cuprite dicopper oxide, uniaxially strained by -3% along [111] by DFT-PBEsol => lowest optical-branch frequency at the BZ center (negative for an imaginary mode) 58.96 1/cm
indium gallium sulfide InGa$_{3}$S$_{4}$ [P3m1] by DFT (LDA) (remark: doubtful: it includes the strain energy of another functional's geometry) => E$_{f}$ -0.7 eV per atom
sodium lithium vanadium oxide NaLiVO$_{2}$ [Pm] by rSCAN => calculated energy gap 0.0 eV
calcium gold scandium oxide Ca$_{2}$AuScO$_{4}$ [P4/mmm] by RPBE => volume 15 Å³/atom
GeSi2O6 [C222] by hybrid DFT (HSE06) => calculated direct band gap 6.598 eV
SrSeS [Cc], on the lattice of BaSeS by PBE0@PBE => calculated direct band gap 2.556 eV
iron nickel silicide FeNiSi$_{4}$ [R$\bar{3}$m] by DFT-PBE => cell length a 3.807 Å, lattice constant c 18.75 Å, calculated density 4.802 g/cm³, mean distance to the closest neighbouring atom 2.315 Å
barium tungsten selenide Ba$_{3}$WSe$_{6}$ [Fm$\bar{3}$m] by rSCAN (remark: doubtful: it includes the strain energy of another functional's geometry) => E$_{f}$ -1.3 eV per atom
tritungsten carbide [Pnma], (010) plane strained biaxially by -1.6% by DFT (r2SCAN) => calculated energy gap 0.0 eV
Cs-Rb compound CsRb [P4/mmm], under biaxial strain of -3.6% in the (001) plane, other dimensions fixed by DFT-PBE (remark: doubtful) => longest Cs bond length in the first coordination shell 6.345 Å
WSSe [R3m] by vdW-DF-C09 => volume 19 Å³/atom
Au2Ge2S5 [P-3m1] by PW91 => calculated energy gap 0.0 eV
indium scandium nitride In$_{5}$ScN$_{6}$ [Cm] by GFN1-xTB (tight binding) => compression modulus 75 GPa
disilver trioxide [Fdd2], -1.5% [001] uniaxial strain, lateral dimensions fixed by DFT-PBE (remark: doubtful) => hole eff. mass (directional harmonic avg.) 3.016 m₀
yttrium scandium indium nitride YScIn$_{2}$N$_{4}$ [Pmmm], uniaxially strained by +3% along [001] by DFT-PBEsol => longest N bond length in the first coordination shell 2.426 Å, average lateral strain -0.638 %
zirconium titanium nickel silicide ZrTiNiSi$_{3}$ [Amm2] by DFT-PBEsol => E$_{f}$ -0.6 eV per atom
Ag2I3 [R-3c], at 8 GPa by GFN1-xTB (tight binding) => volume 27 Å³/atom
manganese dibromide [C2/m], at a pressure of 1 GPa by DFT-PBE => maximum local spin moment 4.275 μB; vs experiment: MnBr2 (CdI2 type, P-3m1) at ambient pressure: ordered moment 5 μB (for Mn)
Pd$_{2}$Ni$_{2}$GeSi$_{3}$ [Pm] by PET-OMat-S (machine-learned potential) => lowest optical-branch frequency at the BZ center (negative for an imaginary mode) 109.1 1/cm
KTlBr2 [P-3m1] by MACE-MPA-0 (machine-learned potential) => G$_{VRH}$ 6.08 GPa, VRH Young's modulus 16.60 GPa, elastic constant C$_{11}$ 26.39 GPa, elastic constant C$_{12}$ 20.08 GPa, elastic constant C$_{13}$ 14.93 GPa, elastic constant C$_{33}$ 31.64 GPa
Cd$_{2}$Cl$_{3}$Br [P$\bar{6}$m2] by HSE06+D4 => calculated energy gap 2.4 eV
cobalt nickel boride Co$_{3}$NiB$_{2}$ [Fmm2], uniaxially strained by +0.75% along [010] by DFT-PBE => cell length a 4.185 Å, length of lattice vector b 7.112 Å, lattice constant c 7.011 Å, calculated density 8.184 g/cm³, mean distance to the closest neighbouring atom 2.121 Å, shortest Co–neighbor distance in the first coordination shell 2.127 Å
tin germanide SnGe [P6$_{3}$mc] by DFT-PBE => G$_{VRH}$ 29.10 GPa, VRH Young's modulus 71.83 GPa, elastic constant C$_{11}$ 87.71 GPa, elastic constant C$_{12}$ 27.86 GPa, elastic constant C$_{13}$ 18.06 GPa, elastic constant C$_{33}$ 101.7 GPa
CsBa$_{2}$PI$_{2}$ [P$\bar{6}$m2], at the lattice parameters of CsBa$_{2}$PBr$_{2}$ by LAK (remark: doubtful) => hole eff. mass (directional harmonic avg.) 1.896 m₀
ZrN [Fm-3m], on the lattice of TiN by DFT-PBE => compression modulus 619 GPa; vs experiment: unstrained ZrN (cubic rocksalt, Fm-3m): bulk modulus 249 GPa
lead cadmium sulfide PbCdS$_{2}$ [P3m1] by PW91 => hole eff. mass (directional harmonic avg.) 0.792 m₀
rock-salt hafnium mononitride [Fm$\bar{3}$m], at a pressure of 6 GPa by DFT-PBEsol (remark: without LO-TO splitting) => maximum zone-center phonon frequency (no LO-TO splitting) 530 1/cm
strontium cadmium tungsten sulfide Sr$_{2}$CdWS$_{6}$ [I4/m] by DFT-PBEsol => mean density of states in a window of roughly ±0.2 eV centred on E$_{F}$ 0.221 states/eV per atom
CoFe [P-6m2], +2% uniaxial strain along [0001] by DFT-PBE (remark: doubtful) => mean density of states in a window of roughly ±0.2 eV centred on E$_{F}$ 1.892 states/eV per atom, mean magnitude of the group velocity on the Fermi surface 2.427 10⁵ m/s, elastic strain energy 5.905 meV atom⁻¹, uniaxial stress (tension positive) 8.989 GPa
WMoS$_{2}$Se$_{2}$ [Pm] by PBE+D3(BJ) => ε(0) 14
Ni$_{4}$SiGe$_{3}$ [Pm], uniaxially strained by +1% along [010] by DFT (r2SCAN) => calculated energy gap 0.0 eV
Zr-Hf compound Zr$_{3}$Hf [Pm$\bar{3}$m] by DFT (r2SCAN) => mean density of states in a window of roughly ±0.2 eV centred on E$_{F}$ 1.394 states/eV per atom, mean magnitude of the group velocity on the Fermi surface 4.508 10⁵ m/s